Calculated properties

compound & case & functional & remark & hafnium 4f7/2 core-electron binding energy shift (ΔCEBE) from the same level in the substrate [eV] \\
\hline
hydroxylated monoclinic HfO2(-111), with 2.3 terminal OH and 2.3 bridging OH per nm² & surface Hf atom (bonded to 6 O, and to S of the adsorbate; 1.6 Å below the adsorbate-free surface's top heavy atom) beside intact adsorbed COS, coverage 0.76 per nm² & PBEsol ΔSCF on r2SCAN+rVV10 geometries & its lab check passed, but had no case like this; at best metastable, as a reacted form is lower; less sure for a transition metal in a compound & 0.14 \\